Calculations on the Cr₃IrN(1 1 1) surface in Pm-3m, cubic with r²SCAN yield a surface energy of 2.42 J m⁻².

Calculations on HfRh3Ge2 in P63/mmc with r²SCAN yield an elongation of the Wulff polyhedron of 1, a particle flatness (Wulff model) of 1.12, a dominant facet family's share of the equilibrium crystal shape (ECS) area of 36 %, an area-averaged γ of the equilibrium crystal shape (ECS) of 1.79 J m⁻², an E_form (5 nm NP) of -0.575 eV/atom and a Wulff crystal sphericity of 0.96.